Simulation summary

| crystal | space group | functional | remark | ΔE_mix vs. Imm2 SnSi4Ge5 and Imm2 SnSi4C5 [meV atom⁻¹] |
|---|---|---|---|---|
| ordered Sn0.5Si2Ge0.5C2 | Cm, No. 8 | revPBE | doubtful: it includes the strain energy of another functional's geometry | 198.2 |